loss of one H atom from adsorbed CH2C(O)CHCHCHCH to the Pt(111) surface, leaving CH2C(O)CHCHCHC* and H* / r2SCAN+rVV10//rev-vdW-DF2 (remark: the same calculation in rev-vdW-DF2 missed its lab check) / activation energy from the adsorbed reactant: 0.64 eV
amorphous oxide with a metal composition of In:Ga:Zn = 3:2:1, Ga atom (bonded to 4 O; 2.47 Å from the defect) at interstitial H (charge +1; as a hydroxyl; nearest metals Ga at 2.5 Å, In at 2.7 Å, Zn at 2.8 Å, Ga at 3.1 Å and In at 3.1 Å) / r2SCAN (remark: not checked against measurements; a learned potential made the glass; includes a lasting rearrangement of the glass; without the cell's charged background, about 0.2 eV higher per unit of positive charge; with the core hole its sign may differ) / initial-state Ga 1s core-level binding energy shift relative to the Ga average in the defect-free film: 0.55 eV / change in the atom's initial-state Ga 1s binding energy on introducing the defect: 0.30 eV
gallium zinc oxide (amorphous, 1 Ga per 2 Zn), Zn atom (bonded to 3 O; to 4 O without the defect; 2.52 Å from the defect) at an O vacancy (charge +2; the missing O was bonded to 1 Ga and 3 Zn; nearest metals Zn at 2.1 Å, Zn at 2.3 Å, Zn at 2.5 Å, Ga at 3.1 Å and Zn at 3.3 Å) / LAK on r2SCAN geometries (remark: such values missed their lab check; a learned potential made the glass; includes a lasting rearrangement of the glass) / ⁶⁷Zn quadrupole coupling constant (C_Q): 49.9 MHz
reaction Ni(CH2CHCH2)2* → Ni(CH2CHCH2)(CH2CCH2)* + H* on Ni-terminated δ-Ni2Si(100) (axes b < a < c) precovered with 2.9 CH2CHCH2 per nm², slab cell with a surface area of 1.05 nm² / harmonic transition-state theory on RPBE//rev-vdW-DF2 (remark: the layer rearranges into a higher form than its reference, and a lower one may exist; may be too fast, as any rise to the separated fragments isn't counted) / log10 of the probability of reaction per impinging gas molecule at 300 °C, provided the layer does not block it: -27.6
substitutional B on the Ru site in amorphous Ru72B28, site average / r2SCAN (remark: not checked against measurements; a learned potential made the glass; sites were chosen for an easy hop of the host's atom) / barrier to jump into a neighbouring Ru vacancy: 1.02 eV
step H2O* → OH* + H* on hfac-precovered Rh(111) (1.3 hfac/nm²), 1.57 nm² cell, hfac: hexafluoroacetylacetonate / harmonic transition-state theory on RPBE//rev-vdW-DF2 (remark: any barrier to entering the layer is left out) / log10 of the probability of reaction per impinging gas molecule at 300 °C, provided the layer does not block it: -10.0
Ge, In_{Ge}–In_{Ge} center, spin state with total moment 1 μB for defect charge -1 and 0 μB for defect charge -2 / HSE06 + one-dimensional multiphonon theory (remark: the pair isn't bound at some charges; such values missed their lab check badly, and real capture can be far faster) / direct multiphonon electron capture cross-section at room temperature, charge state -1: 6.4e-17 cm² / direct multiphonon electron capture cross-section at 150 K, charge state -1: 5.7e-17 cm² / direct multiphonon electron capture cross-section at 450 K, charge state -1: 6e-17 cm² / C_n (300 K, direct multiphonon capture, defect charge q = -1 before capture): 1.6e-09 cm³/s / apparent activation energy for thermally activated electron capture, from σ_n(T) near 300 K, capture at charge -1: 0.00 eV
cobalt at the coherent heterophase boundary joining the (111) plane of iridium to the (0001) plane of ruthenium, 1 solute per 0.77 nm², 1:1 surface unit cell match, twist angle 0°, Ru strain 0.5% and 0.5% / r2SCAN (remark: this method missed its lab check; an idealized interface, with no sites tried inside the Ru; the conductor would break within itself first) / Rice-Wang change in cleavage work per impurity atom (negative when embrittling), impurity left on the Ir side of the cleaved interface: -0.33 eV / solute-induced change in work of separation, with the solute on the Ir side after fracture: -0.07 J m-2
sixfold-coordinated site on ScF3(100), reaction Sc* + 3 F* + 3 SiBr4(g) → Sc vacancy + ScBr3(g) + 3 SiFBr3(g) at a top Sc atom (originally bonded to 6 F), 1.62 nm² slab cell / ωB97M-V//r2SCAN+rVV10 (remark: r2SCAN+rVV10 missed its lab check on which materials etch; includes a rearrangement of the surface; the vacancy's form may be peculiar to r2SCAN+rVV10) / ΔE_rxn per atom removed (overall reaction): 3.34 eV
monoclinic ZrO2 (space group P2_1/c), Hf_{Zr}–C_{O} center, charge -1, spin 1/2, on the O site with 4 Zr at a mean 2.21 Å, about C1 symmetry, nucleus: Zr with 6 O at 2.05 to 2.31 Å and 1 C at 2.27 Å, 2.27 Å from the atom with the most spin / r2SCAN on HSE06 geometries (remark: this charge is never the stable one; the isotropic part lacks core polarization; in a test radical the isotropic part was over 25% off the all-electron value) / ⁹¹Zr anisotropic hyperfine coupling constant b (A∥ = a + 2b): -18.5 MHz
TiRu (space group Pm-3m), Na diffusion via vacancies, Ru-site species + V_Ru pair, chemical-potential range cut off by elemental precipitation or spontaneous vacancies, stability against other compounds not imposed / PBEsol on r2SCAN geometries (remark: the same calculation in r2SCAN missed its lab check; an upper bound; diffusion in real samples may be far faster) / Q with thermal equilibrium vacancies (Ru-rich limit): 6.64 eV / Q with thermal equilibrium vacancies (Ti-rich limit): 5.13 eV
wurtzite AlN (space group P63mc), W on Al's site, charge +1, spin 1, about C3v symmetry, nucleus: N with 3 Al at 1.91 Å and 1 W at 2.09 Å, 2.09 Å from the atom with the most spin / HSE06 / p-projected spin magnetization within the atom's PAW sphere: 0.022 electrons
the gas-phase oxidative addition RhH(PF3)3 + Si2H6 → RhH(SiH3)2(PF3)3 / transition-state theory with Eckart tunneling on r2SCAN-D4//ωB97X-D3(BJ) (remark: the same calculation in ωB97M-V missed its lab check on rates; overstated, as the saddle lies below the reactants; may be far slower at low pressure) / log10(k_∞/cm³ molecule⁻¹ s⁻¹) at 100 °C: -14.6 / log10(k_∞/cm³ molecule⁻¹ s⁻¹) at 200 °C: -14.7 / log10(k_∞/cm³ molecule⁻¹ s⁻¹) at 300 °C: -14.7 / log10(k_∞/cm³ molecule⁻¹ s⁻¹) at 400 °C: -14.8
the reaction CH3CH2OH* → CH2CH2OH* + H* on Ru(0001) precovered with 3.1 Me-amd per nm², 1.59 nm² cell, Me-amd: N,N'-dimethylacetamidinate / optB88-vdW//rev-vdW-DF2 (remark: the same calculation in rev-vdW-DF2 missed its lab check on clean surfaces' barriers; it binds differently on the clean surface; the clean surface's cell may differ in width) / ΔΔE_TS (covered − clean, each vs. gas phase): 0.83 eV
reduced-density amorphous InGaZnO4 (ρ = 5.24 g cm⁻³), In atom (neighbours O at 2.05, 2.10, 2.21, 2.24, 2.25 and 2.50 Å; nearest metal Ga at 3.08 Å; 5.94 Å from the defect) at an O vacancy with one H 2.5 Å away (charge 0; as H on metal; the missing O was bonded to 1 In, 1 Ga and 1 Zn; the metals nearest to the vacant site are In at 2.0 Å, Zn at 2.2 Å, In at 2.6 Å, Ga at 3.1 Å and Zn at 3.1 Å) / HSE06 on r2SCAN geometries (remark: a learned potential made the glass; this form is never the stable one in HSE06) / l = 0 component of the spin population in the atom's PAW augmentation sphere: 0.001 electrons / p-projected spin density integrated over the atomic PAW sphere: 0.000 electrons / local d spin magnetization in the PAW sphere: 0.000 electrons
amorphous oxide with a metal composition of In:Ga:Zn = 2:3:1, O atom (neighbours Ga at 1.82 Å (which has 4 O), Ga at 1.86 Å (4 O), Zn at 1.91 Å (3 O); 3.62 Å from the defect) at an O vacancy (charge 0; the missing O was bonded to 2 Ga and 1 Zn; nearest metals Ga at 0.9 Å, Ga at 2.0 Å, Zn at 2.2 Å, Zn at 2.9 Å and Ga at 3.2 Å), 1 eV smearing, energy calibration from the experimental ZnO peak position / LAK with a full core hole on r2SCAN geometries (remark: not checked against measurements; a learned potential made the glass; includes a lasting rearrangement of the glass) / oxygen K-edge photoabsorption cross section at peak 1 of 2: 1.22 Mb / O K-edge XAS intensity at the top of peak 2 of 2 (as a cross section): 0.40 Mb